HSE06 gives interstitial oxygen close to the interface between Al2O3 and GaN(0001) (3.8 Å into amorphous Al2O3 from interface 1 (Ga face, (0001), of GaN against Al2O3), bonded to 2 Al + 1 O at charge 0 and to 3 Al at charge -2) (remark: one site in one model; a metastable level; this method missed its lab check) a defect transition level (0/-1) above EV of GaN of 1.36 eV, an Ec − E(0/-1), GaN of 1.85 eV, an Et − Ev (0/-1), a-Al2O3 of 2.18 eV, a trap level (0/-1) below EC of a-Al2O3 of 3.26 eV, a defect transition level (-1/-2) above EV of GaN of 0.88 eV and an Ec − E(-1/-2), GaN of 2.33 eV.
rev-vdW-DF2 gives the cleavage of SiH3Cl* into SiH2Cl* and H* on the (111) face of Ni/Si-terminated NiSi predosed with 1.3 iPr-amd per square nanometre (1.54 nm² cell, iPr-amd: N,N'-diisopropylacetamidinate) (remark: this method missed its lab check on clean surfaces' barriers; an adsorbed state may be short-lived; getting through the layer probably has a higher barrier; no saddle, as the path falls straight to the products) an E_max(proposed path) − E(adsorbed reactant) of 0.17 eV.
HSE06-D3(BJ) on r²SCAN+rVV10 geometries gives one F atom on free-standing graphene with a six-atom hole (one ring) whose 6 rim atoms each carry one F (at the maximum of the minimum-energy path through the sheet) (remark: changing places with one of the sheet's atoms may be far easier; changing places with one of the sheet's atoms is probably far easier; the spin state depends on the k-mesh) a total m_spin of 1 Bohr magnetons.
r²SCAN+rVV10 predicts that a Si atom (bonded to 3 H and N, and to O of the surface) of intact adsorbed trisilylamine on bare monoclinic ZrO2(-111) (coverage 0.75 per nm²) (remark: at best metastable, as a reacted form is lower) has a distance from Si to its nearest bonded H neighbour of 1.49 Å, a d_max(Si–H) of 1.58 Å, a r(Si-N) of 1.93 Å, a distance from adsorbate Si to the bonded surface O atom of 1.72 Å and a height along the surface normal, measured from the adsorbate-free slab's topmost heavy atom of 1.2 Å.
r2SCAN predicts that V_{Y} in cubic yttrium(III) oxide (at the Y site with 6 O neighbors (average distance 2.28 Å), spin moment 1 μB in the 0 charge state and 0 μB in the -1 charge state) (remark: one charge is never the lowest (negative U); the host also self-traps holes; from an extrapolated curve; such barriers missed their lab check, and real ones can be far lower) has a classical hole capture barrier at charge -1 from the configuration coordinate diagram of 0.02 eV.
LAK on r²SCAN geometries gives an O atom (bonded to 2 In and 2 Zn; 4.00 Å from the defect) at interstitial H (charge -1; as H on metal; nearest metals Zn at 1.6 Å, In at 1.9 Å, Zn at 2.7 Å, Zn at 3.0 Å and Zn at 3.1 Å) in non-crystalline In-Zn oxide of metal composition In:Zn = 1:3 (remark: such values missed their lab check; a learned potential made the glass; usually not the lowest form at this charge) a ¹⁷O quadrupolar coupling constant C_Q of 3.38 MHz.
transition-state theory with Eckart tunneling on PW6B95-D3(BJ)//ωB97X-D3(BJ) gives the gas-phase reaction MoCp2 + C6H5OH → MoH(OC6H5)Cp2 (second reactant: a molecular model of a phenolic hydroxyl; surface modeled: an oxidised carbon mask, or a resist) (remark: not checked against measurements; needs a change of spin, so may be far slower; another path, which needs no crossing of spins, may set the rate) a log10 k (k in cm³ molecule⁻¹ s⁻¹, 100 °C, singlet path, high-pressure limit) of -20.2, a log10 k (k in cm³ molecule⁻¹ s⁻¹, 200 °C, singlet path, high-pressure limit) of -19.4, a log10 k (k in cm³ molecule⁻¹ s⁻¹, 300 °C, singlet path, high-pressure limit) of -18.9 and a log10 k (k in cm³ molecule⁻¹ s⁻¹, 400 °C, singlet path, high-pressure limit) of -18.4.
LAK on r²SCAN geometries gives a Zn atom (bonded to 4 O; 3.61 Å from the defect) at an O vacancy (charge +2; the missing O was bonded to 1 Ga and 2 Zn; nearest metals Zn at 2.2 Å, Zn at 2.3 Å, Ga at 2.7 Å, Ga at 3.1 Å and Zn at 3.3 Å) in non-crystalline Ga-Zn oxide of metal composition Ga:Zn = 1:5 (remark: such values missed their lab check; a learned potential made the glass; includes a lasting rearrangement of the glass) a ⁶⁷Zn quadrupole coupling C_Q (eQV_zz/h) of 26.8 MHz.
DD-PBE0 on HSE06 geometries predicts that Be on Si's site in diamond cubic Si in Fd-3m (charge -1, spin 1/2, about Cs symmetry, nucleus: Si with 4 Si at 2.36 to 2.37 Å, 3.91 Å from the atom with the most spin, mean of 2 alike) (remark: probably depends on the cell's size; the isotropic part lacks core polarization) has an isotropic part of the ²⁹Si hyperfine tensor of -5.81 MHz and an axial spin-dipolar term b of the ²⁹Si A-tensor (A∥ = a_iso + 2b) of -3.75 MHz.
r²SCAN on HSE06 geometries gives Ti_{Hf} in zircon-type hafnium orthosilicate (charge +1, spin 1/2, about C1 symmetry, nucleus: O with 1 Si at 1.61 Å and 2 Hf at 2.11 to 2.26 Å, 2.62 Å from the atom with the most spin) (remark: in a test radical the isotropic part was over 25% off the all-electron value) an isotropic hyperfine interaction with the oxygen-17 nucleus of -4.11 MHz and a ¹⁷O anisotropic hfi parameter (A∥ − a)/2 of -8.06 MHz.
r²SCAN on r²SCAN+rVV10 geometries gives a surface O atom (bonded to 2 Zn, and to B of the adsorbate; 1.5 Å below the adsorbate-free surface's top heavy atom) beside reacted BCl3 (split into BCl2 (on O) and Cl (on Zn)) on wurtzite ZnO(10-10) face after fluorination to 11.9 F atoms per nm² (at a coverage of 0.75/nm²) (remark: the surface is metastable, as it has a lower form; other products may be lower) an initial-state Bader charge of O (no core hole) of -1.45 e and a Bader atomic charge q(O) in the core-hole final state, hole charge counted of -0.88 e.
ωB97M-V//ωB97X-D3(BJ) gives the reactant complex (RC) of the protolysis Mo(NH2)Cl4(g) + NH3(g) → Mo(NH2)2Cl3(g) + HCl(g) (total electron spin 1/2) (remark: not checked against measurements) a relative enthalpy ΔH at 298 K (isolated reactants taken as zero) of -94.8 kJ/mol.
DD-RSH-CAM predicts that Cl_{i} in orthorhombic ordered Mg0.5Zn0.5O in Pmc21, orthorhombic (alloy with an ordered atomic arrangement) (remark: a lower state may be missing; a further charge may be stable; the guest may have taken a host atom's site; this method missed its lab check) has a q_max (stable charge states) of 1 e and a lowest stable defect charge state of -1 e.
transition-state theory on r²SCAN+rVV10 gives the reaction Ge-Se + H2O → Ge-OH + H-Se of one molecule with one Ge-Se bond in amorphous GeSe2 network (local geometry of one site selected for a low transition state: Ge–Se 2.41 Å, Ge–Se–Ge 108°, 4 Se nearest neighbours at the attacked Ge, 2 Ge at the leaving Se) (remark: not checked against measurements; a learned potential made the glass; the highest of 2 saddles; no tunnelling or back reaction) a base-10 logarithm of the ZPE-inclusive rate prefactor in s⁻¹ at 900 °C of 11.5.
PBEsol ΔSCF on r²SCAN+rVV10 geometries gives a Sn atom (bonded to 2 N, and to Al of the surface) of intact adsorbed Sn(NMe2)4 on bare Al(111) (coverage 0.91 per nm²) (remark: its lab check passed, but had no case like this; partly dissociated, with a bond stretched by over 18%; its calibration, in a metal, may not carry over; at best metastable, as a reacted form is lower) a Sn 3d5/2 core-level binding energy relative to EF (calibrated against one experimental peak) of 485.24 eV.
r²SCAN with a full core hole predicts that an O atom (neighbours Zn at 1.90 Å (which has 3 O), Zn at 1.98 Å (4 O), Zn at 2.02 Å (4 O), In at 2.44 Å (6 O); 2.45 Å from the defect) at an O vacancy (charge +2; the missing O was bonded to 4 Zn; nearest metals Zn at 2.0 Å, Zn at 2.1 Å, Zn at 2.3 Å, Zn at 2.5 Å and Zn at 3.3 Å) in non-crystalline In-Zn oxide of metal composition In:Zn = 1:5 (remark: such values missed their lab check; a learned potential made the glass; includes a lasting rearrangement of the glass) has an oxygen K-edge absorption threshold shift ΔE relative to the same atom in the absence of the defect of -0.40 eV and a shift in the center of gravity of the O K-edge absorption relative to the same atom without the defect of 0.25 eV.
PBEsol gives Sn diffusion along the Σ3 (112)[1-10] symmetric tilt grain boundary in fcc Rh (remark: the same calculation in r2SCAN missed its lab check) a [1-10] diffusion activation energy, migration plus any defect formation of 2.57 eV, a [11-1] diffusion activation energy, migration plus any defect formation of 2.84 eV, an activation energy difference relative to bulk diffusion, along the easiest direction of -1.18 eV and an effective boundary activation energy with segregation, Qgb + E_seg, minus the bulk activation energy (lowest-Q direction) of -1.55 eV.
r2SCAN predicts that an In atom (bonded to 6 O; 3.28 Å from the defect) at interstitial H (charge -1; as a hydroxyl; nearest metals Ga at 2.3 Å, Ga at 2.4 Å, In at 2.8 Å, In at 3.0 Å and In at 3.1 Å) in amorphous In-Ga oxide (In:Ga = 3:1) (remark: such values missed their lab check, which had only other elements; a learned potential made the glass; it may ionize in a larger cell; metals trap two of the electrons, and in HSE06 such forms are almost never as stable as charge +1) has a ¹¹⁵In quadrupolar coupling constant C_Q of -222 MHz and an EFG tensor asymmetry of 0.87.
HSE06 predicts that the Be_{Ga}–V_{O} center in monoclinic gallia (charge 0, spin 1/2, on the Ga site with 4 O at a mean 1.84 Å and the O site with 3 Ga at a mean 1.91 Å, about Cs symmetry, nucleus: Ga with 5 O at 1.93 to 2.07 Å, with the most spin, mean of 2 alike) (remark: this charge is never the stable one; the isotropic part lacks core polarization) has a smallest-magnitude principal value of the ⁶⁹Ga hyperfine tensor of 1171 MHz, an intermediate-magnitude principal value of the ⁶⁹Ga hyperfine tensor of 1172 MHz and a ⁶⁹Ga principal hyperfine coupling constant (largest in magnitude) of 1270 MHz.
RPBE//rev-vdW-DF2 predicts that the reaction TiCpCl3* + SiH3* → TiCpCl2* + SiH3Cl* on Si/Ti-terminated C54-TiSi2(131) (axes a < b < c) (remark: this method puts whole depositions too far uphill) has a reaction energy for separately adsorbed reactants and products of -0.57 eV.
HSE06-D3(BJ) on r²SCAN+rVV10 geometries gives a vertical heterostructure of one PtS2 monolayer on one polar α-In2Se3-type Al2Te3 monolayer ((2×2)/(√3×√3)R30° supercell, polar layer strained to match, polarization pointing toward PtS2 on its tetrahedral side) (remark: not checked against measurements) a step in the planar-averaged electrostatic potential, upper vacuum minus lower of 1.315 V.
LAK ΔSCF on r²SCAN geometries gives a Zn atom (neighbours O at 1.88, 1.89 and 1.93 Å; nearest metal Ga at 3.07 Å; 2.64 Å from the defect) at an O vacancy (charge +2; the missing O was bonded to 1 In, 1 Ga and 1 Zn; nearest metals Ga at 2.4 Å, In at 2.5 Å, Zn at 2.6 Å, Ga at 2.8 Å and Zn at 3.3 Å) in InGaZnO4 in a low-density amorphous state at 5.24 g/cm³ (remark: not checked against measurements; a learned potential made the glass; without the cell's charged background, about 0.2 eV higher per unit of positive charge) a core-electron binding energy shift ΔCEBE of Zn 2p from the Zn mean in the defect-free film of 0.87 eV.
r2SCAN gives an In atom (neighbours O at 2.08, 2.12, 2.16, 2.19 and 2.23 Å; nearest metal In at 3.23 Å; 3.54 Å from the defect) at an O vacancy (charge +2; the missing O was bonded to 3 In and 1 Ga; nearest metals In at 2.0 Å, In at 2.1 Å, Ga at 2.3 Å, In at 2.5 Å and Ga at 3.3 Å) in non-crystalline In-Ga oxide of metal composition In:Ga = 1:1 (remark: such values missed their lab check, which had only other elements; a learned potential made the glass) a ¹¹⁵In quadrupolar coupling constant C_Q of 123 MHz and an EFG tensor asymmetry of 0.71.
RPBE gives diffusion of the pair of substitutional Cu and a vacancy on Ru sites along the Σ7 (321)[-111] symmetric tilt grain boundary in CsCl-type RuAl (remark: not checked against measurements) a point-defect segregation energy from bulk RuAl (negative if exothermic) of -1.21 eV.
rev-vdW-DF2 gives SiHI2 adsorbed on Si-terminated NiSi2(111) precovered with 1.7 PF3 per nm² (1.15 nm² cell) (remark: this method missed its lab check on clean surfaces; an adsorbed state may be short-lived) a formation energy w.r.t. HI(g) + SiH4(g) + H2(g) of -2.65 eV and an adsorption energy penalty vs. the clean surface (positive = weaker binding) of -0.17 eV.
r2SCAN predicts that B on Si's site next to C on N's site in beta-Si3N4 in P63/m (on the N site with 3 Si neighbours at a mean 1.73 Å, net spin 0 μB at charge 0 and 1 μB at charge -1) (remark: this method missed its lab check) has an acceptor ionization energy (0/-) of 0.90 eV and an Ec − ε(0/-) of 4.09 eV.
r2SCAN predicts that the Ge_{Si}–H_{i} center in 4H-silicon carbide (Si k-site, spin moment 0 μB at q = +1, 1 μB at q = 0, not the ground-state structure at q = +1 but a metastable one) (remark: one charge is never the lowest (negative U); this method missed its lab check) has an ε(+/0) − Ev of 1.89 eV and a donor ionization energy (+/0) of 0.71 eV.
r²SCAN on HSE06 geometries gives the F_{O}–Sn_{Hf} center in monoclinic hafnium dioxide in P21/c, monoclinic (charge 0, spin 1/2, on the O site with 3 Hf at a mean 2.08 Å, about C1 symmetry, nucleus: Sn with 5 O at 2.05 to 2.32 Å and 1 F at 2.34 Å, part of the defect and with the most spin) (remark: this charge is never the stable one) a Voronoi spin population of the atom of 0.406 electrons.
PBEsol ΔSCF on HSE06 geometries gives a Ge atom (bonded to 1 Si at 2.40 Å and 2 Ge at 2.46 to 2.51 Å; 3.5 Å from the defect's centre; 3.2 Å into the Si0.5Ge0.5 from the interface) at a Ge vacancy (charge -2; 0.7 Å into the Si0.5Ge0.5 from the interface) in a stack of coherent epitaxial Si0.5Ge0.5 film on Si(001) (remark: atoms' shifts narrowly missed their lab check; one small model of the interface) a Ge 2p BE shift vs. the same atom without the defect of -0.80 eV, an initial-state term of ΔEB(Ge 2p) relative to the same atom in the defect-free model of -0.66 eV and a final-state term of ΔEB(Ge 2p) relative to the same atom in the defect-free model of -0.14 eV.
HSE06-D3(BJ)//r²SCAN+rVV10 gives the reaction C2H5* → C2H5(g) (desorption of a radical) at a surface Ga atom on otherwise clean GaAs(110) surface (with a bare neighbouring As atom, 1.35 nm² surface cell) (remark: not checked against measurements) an energy cost of desorption of 1.26 eV.
HSE06 on r²SCAN geometries predicts that an O atom (bonded to 3 Ga; 3.14 Å from the defect) at interstitial H (charge -1; as H on metal; nearest metals Zn at 1.8 Å, In at 1.9 Å, Ga at 2.9 Å, Zn at 2.9 Å and In at 3.1 Å) in amorphous oxide with a metal composition of In:Ga:Zn = 1:4:1 (remark: such values missed their lab check; a learned potential made the glass; usually not the lowest form at this charge) has a ¹⁷O quadrupolar coupling constant C_Q of 4.36 MHz.
binary-encounter-Bethe (BEB) theory on Hartree-Fock orbitals with an ωB97M-V threshold gives gaseous Ni(CO)2(PH3) (name: dicarbonyl(phosphine)nickel) (remark: not checked against measurements; its ionization threshold is unsure) a 8 eV total electron ionisation (EI) cross-section of 0.0275 Å², a 10 eV total electron ionisation (EI) cross-section of 0.257 Å², a 12 eV total electron ionisation (EI) cross-section of 0.623 Å² and a 15 eV total electron ionisation (EI) cross-section of 1.32 Å².